With r2SCAN+rVV10, we obtain for monoclinic ZnN₄H₈Te (001) in P2₁ (H-terminated, with H (out of HTe), NH (out of N₂H₃), N, half a plane of H, NH₂ (out of N₂H₃), H, Te (out of HTe) and Zn beneath) an offset of occupied surface levels above the VB edge of 0.18 eV, an empty surface state depth below E_C of 0.20 eV and a tensile surface stress τ averaged over in-plane directions of 0.2 N/m. Calculations on hexagonal BaO (101̄0) in P6₃/mmc (BaO-terminated, with BaO beneath) with r2SCAN+rVV10 yield an offset of occupied surface levels above the VB edge of 0.17 eV, an empty surface state depth below E_C of 0.22 eV and a tensile surface stress τ averaged over in-plane directions of 1.2 N/m. Calculations on orthorhombic RbVO₃ (120) in Pbcm (terminated by 2 O, with O beneath) with r2SCAN yield an offset of occupied surface levels above the VB edge of 0.52 eV and a tensile surface stress τ averaged over in-plane directions of 0.2 N/m. With r2SCAN, we obtain for monoclinic GdTa₃O₉ (102̄) in P2₁/m (terminated by 2 O, with 2 O and O beneath) an offset of occupied surface levels above the VB edge of 0.84 eV and a tensile surface stress τ averaged over in-plane directions of 1.2 N/m. With r2SCAN, we obtain for the (111) surface of CaGa4O7 in C2/c (ending in Ca over Ga) an offset of occupied surface levels above the VB edge of 0.71 eV and a tensile surface stress τ averaged over in-plane directions of 0.5 N/m. With r2SCAN, we obtain for the (120) surface of CaGeO3 perovskite in Pnma (ending in O over O and Ca2Ge2O2) an offset of occupied surface levels above the VB edge of 0.36 eV and a tensile surface stress τ averaged over in-plane directions of 0.4 N/m. Calculations on monoclinic MgCo₂(PO₄)₂ (010) in P2₁/c (terminated by half a plane of Mg, with O beneath) with r2SCAN+U yield an offset of occupied surface levels above the VB edge of 0.25 eV, an empty surface state depth below E_C of 0.32 eV and a tensile surface stress τ averaged over in-plane directions of 0.3 N/m. With r2SCAN, we obtain for tetragonal AgGaGeO₄ (100) in I4̄ (O-terminated, with O and AgGaGe beneath) an offset of occupied surface levels above the VB edge of 0.50 eV and a tensile surface stress τ averaged over in-plane directions of -0.3 N/m. With r2SCAN, we obtain for orthorhombic WO₃ (010) in Pbcn (O-terminated, with WO beneath) an offset of occupied surface levels above the VB edge of 0.38 eV, an empty surface state depth below E_C of 0.22 eV and a tensile surface stress τ averaged over in-plane directions of -0.7 N/m. With r2SCAN+rVV10, we obtain for anti-Ruddlesden-Popper Ca₄Sb₂O (001) (Ca-terminated, with Sb beneath) an offset of occupied surface levels above the VB edge of 0.14 eV and a tensile surface stress τ averaged over in-plane directions of 0.7 N/m. With r2SCAN+U, we obtain for the (11-20) surface of CrWF6 in R-3 (ending in F over F and F) an offset of occupied surface levels above the VB edge of 0.53 eV, an empty surface state depth below E_C of 0.12 eV and a tensile surface stress τ averaged over in-plane directions of -0.2 N/m. With r2SCAN, we obtain for the (100) facet of triclinic SrCuO₂(O₂) in P1̄ (O-terminated, with O, O and Sr beneath) an offset of occupied surface levels above the VB edge of 0.20 eV and a tensile surface stress τ averaged over in-plane directions of 0.1 N/m. Calculations on the (101) surface of Ag2MgSiTe4 in I-42m (ending in half a plane of Mg over Te) with r2SCAN+rVV10 yield an offset of occupied surface levels above the VB edge of 0.22 eV and a tensile surface stress τ averaged over in-plane directions of 0.0 N/m. With r2SCAN+U, we obtain for the (10-1) surface of CoB2S4O16 in P21/c (ending in O (out of 3 O) over O, S, half a plane of O, O, S, BO, 2 O (out of 3 O) and Co) an offset of occupied surface levels above the VB edge of 1.09 eV and a tensile surface stress τ averaged over in-plane directions of 0.1 N/m. Calculations on the (31-42) surface of Ba3In(BO3)3 in R-3 (ending in Ba (out of Ba3B3O3) over O, half a plane of O, half a plane of O, Ba2B3O3 (out of Ba3B3O3) and 3 O) with r2SCAN yield an offset of occupied surface levels above the VB edge of 0.80 eV, an empty surface state depth below E_C of 0.99 eV and a tensile surface stress τ averaged over in-plane directions of 0.2 N/m. With r2SCAN, we obtain for monoclinic Ba₂Cu₃VS₆ (110) in C2/c (S-terminated, with S and Ba beneath) an offset of occupied surface levels above the VB edge of 0.16 eV and a tensile surface stress τ averaged over in-plane directions of 0.2 N/m. Calculations on orthorhombic YVO₂(SeO₃)₂ (110) in Aem2 (O-terminated, with O and O beneath) with r2SCAN yield an offset of occupied surface levels above the VB edge of 0.23 eV, an empty surface state depth below E_C of 0.12 eV and a tensile surface stress τ averaged over in-plane directions of 0.4 N/m. With r2SCAN, we obtain for monoclinic La₂Si₃O₉ (112̄) in C2/m (O-terminated, with O and 2 O beneath) an offset of occupied surface levels above the VB edge of 0.38 eV, an empty surface state depth below E_C of 0.10 eV and a tensile surface stress τ averaged over in-plane directions of 0.7 N/m. With r2SCAN, we obtain for orthorhombic BaAl₄S₇ (110) in Pmn2₁ (Al-terminated, with S beneath) an offset of occupied surface levels above the VB edge of 0.72 eV and a tensile surface stress τ averaged over in-plane directions of 0.4 N/m. With r2SCAN, we obtain for scheelite ScVO₄ (101) (O-terminated, with O, V and O beneath) an offset of occupied surface levels above the VB edge of 0.45 eV and a tensile surface stress τ averaged over in-plane directions of 2.5 N/m. With r2SCAN, we obtain for trigonal CaMg₅As₄ (101̄0) in P3̄m1 (terminated by half a plane of Mg₂As₂, with half a plane of Mg₂As₂ and CaMg beneath) an offset of occupied surface levels above the VB edge of 0.31 eV and a tensile surface stress τ averaged over in-plane directions of -0.5 N/m. Calculations on trigonal LaCoSeO₆ (112̄0) in P312 (O-terminated, with O and O beneath) with r2SCAN+U yield an offset of occupied surface levels above the VB edge of 0.41 eV, an empty surface state depth below E_C of 0.45 eV and a tensile surface stress τ averaged over in-plane directions of 0.0 N/m. With r2SCAN, we obtain for the (102) surface of ZnTiN2 in I-42d (ending in ZnTiN2 over ZnTiN2) an offset of occupied surface levels above the VB edge of 0.35 eV, an empty surface state depth below E_C of 0.27 eV and a tensile surface stress τ averaged over in-plane directions of 0.4 N/m. With r2SCAN, we obtain for orthorhombic-I HfO₂ (010) (O-terminated, with Hf, O and O beneath) an offset of occupied surface levels above the VB edge of 0.48 eV and a tensile surface stress τ averaged over in-plane directions of -1.0 N/m. Calculations on orthorhombic MnSiO₃ (110) in Pbcn (O-terminated, with Mn beneath) with r2SCAN+U yield an offset of occupied surface levels above the VB edge of 0.21 eV and a tensile surface stress τ averaged over in-plane directions of 2.0 N/m. With r2SCAN, we obtain for tetragonal SrZnSbF (100) in P4/nmm (SrZnSbF-terminated, with SrZnSbF beneath) an offset of occupied surface levels above the VB edge of 0.15 eV and a tensile surface stress τ averaged over in-plane directions of 0.0 N/m. Calculations on monoclinic CsOH·3H₂O (101̄) in P2₁/c (H-terminated, with CsH beneath) with r2SCAN+rVV10 yield an offset of occupied surface levels above the VB edge of 0.38 eV and a tensile surface stress τ averaged over in-plane directions of 0.3 N/m. Calculations on orthorhombic KMnO₄ (100) in Pnma (O-terminated, with Mn, 2 O and KO beneath) with r2SCAN yield an offset of occupied surface levels above the VB edge of 0.56 eV and a tensile surface stress τ averaged over in-plane directions of 0.2 N/m. With r2SCAN, we obtain for monoclinic KZn(BH₄)Cl₂ (101̄) in P2₁/m (Cl-terminated, with H and ZnBH₂ beneath) an offset of occupied surface levels above the VB edge of 0.44 eV and a tensile surface stress τ averaged over in-plane directions of 0.2 N/m. With r2SCAN, we obtain for Ruddlesden–Popper Ba₃Sn₂O₇ (100) (Ba₃Sn₂O₇-terminated, with Ba₃Sn₂O₇ beneath) an offset of occupied surface levels above the VB edge of 0.54 eV, an empty surface state depth below E_C of 0.45 eV and a tensile surface stress τ averaged over in-plane directions of 1.7 N/m. With r2SCAN+rVV10, we obtain for triclinic C₂₆H₂₂Bi₂Br₆S₄ (1̄13) in P1̄ (H-terminated, with H₂S beneath) an offset of occupied surface levels above the VB edge of 0.54 eV, an empty surface state depth below E_C of 0.18 eV and a tensile surface stress τ averaged over in-plane directions of 0.1 N/m. Calculations on orthorhombic GeS (001) in Pnma (S-terminated, with Ge beneath) with r2SCAN+rVV10 yield an offset of occupied surface levels above the VB edge of 0.15 eV and a tensile surface stress τ averaged over in-plane directions of 0.7 N/m.